BeHg2ZnTe4 (R3m) by DFT (PBEsol) -> formation energy per atom -0.19 eV/atom
Ba₂BiBr (R-3m) by SevenNet-l3i5 (machine-learned potential) -> formation energy per atom -1.49 eV/atom
Hf₅Ti₃Ta₆ (Pm) by PET-OMat-S (machine-learned potential) -> formation energy per atom 0.10 eV/atom
Nb₅Mn (P4/mmm) by hybrid DFT (HSE06) (remark: doubtful: it includes the strain energy of another functional's geometry) -> formation energy per atom 0.24 eV/atom
Rh3Ni3Ag2Al8 (P4/mmm) by hybrid DFT (HSE06) -> formation energy per atom -0.71 eV/atom
BaGa₂Se₂Te₂ (Cccm) by DFT (r2SCAN) -> formation energy per atom -1.10 eV/atom
In2Al4As5Bi (P3m1) by WC (remark: doubtful: it includes the strain energy of another functional's geometry) -> formation energy per atom -0.23 eV/atom
TiMoAs (P-62m) by MACE-MPA-0 (machine-learned potential) -> formation energy per atom -0.61 eV/atom
BaSr4Mg (Amm2) by r²SCAN+SOC (remark: doubtful: it includes the strain energy of another functional's geometry) -> formation energy per atom 0.06 eV/atom
Ca₄ZnSe₅ (R-3m) by vdW-DF-cx (remark: doubtful: it includes the strain energy of another functional's geometry) -> formation energy per atom -1.84 eV/atom
V₄CrMn (P4/mmm) by PET-OMat-S (machine-learned potential) -> formation energy per atom -0.15 eV/atom
PuPt (R-3m) by DFT (PBEsol) (remark: not the ground state) -> formation energy per atom -0.49 eV/atom